SrHI in P4/nmm, sheet, 1 layer by rVV10 => ionization energy 6.64 eV
Zr₃SSe₃Te₂ in P3m1, no. 156, phosphorus substitutional on tellurium (PTe) (site 1 of 2), substitution level 1/8 by MS-PBEl => density of states within about 0.4 eV of the Fermi level 0.205 states/eV per atom
Ti₅In₂Bi in I4/mmm, no. 139, (100) surface plane, 6.3-Å-thick slab by HISS => work function 4.15 eV
Ti₄MoC₅ in R-3m, no. 166, nitrogen substitutional on carbon (NC) (site 1 of 3), substitution level 1/20 by r2SCAN+SOC => density of states within about 0.4 eV of the Fermi level 0.269 states/eV per atom